Calculated properties

TASK run on S vacancy with added H near the interface of amorphous SiO2 on monolayer MoS2, 1.5 Å into the monolayer MoS2 from interface 1 (remark: one site in one model; one charge is only metastable; the same calculation in HSE06 missed its lab check) finished: energy separation from the monolayer MoS2 VBM up to the (-1/-2) transition level = 2.35 eV
HISS run on missing Mo atom near the interface between an amorphous HfO2 overlayer and monolayer MoS2, 3.0 Å into the monolayer MoS2 from interface 1, at a site bonded to 6 S (remark: one site in one model; includes a wider rearrangement of the stack; the carrier is trapped on other atoms nearby; not converged with the cell's size; the same calculation in HSE06 missed its lab check) finished: energy separation from the monolayer MoS2 VBM up to the (+3/+2) transition level = 0.74 eV, energy separation from the monolayer MoS2 VBM up to the (+2/+1) transition level = 0.83 eV, energy separation from the monolayer MoS2 VBM up to the (+1/0) transition level = 1.29 eV, energy separation from the monolayer MoS2 VBM up to the (0/-2) transition level = 1.64 eV